We ran r2SCAN+rVV10 on Si on Se's site in free-standing monolayer 1T-PtSe2 (remark: not checked against measurements) and found that its formation energy when neutral (from diamond-structure Si and solid Se) is 1.02 eV.
When silicon dangling bond with two Si neighbors and one O neighbor, near the interface between Si(001) and SiO2 (1.2 Å into the Si from interface 1, total charge 0, reaction: Si-H → H in one of that atom's back bonds) is calculated with HISS (remark: one path at one site in one model; the same calculation in HSE06 missed its lab check), the forward reaction barrier is 2.29 eV, the reverse activation energy is 0.17 eV and the ΔE_rxn is 2.12 eV.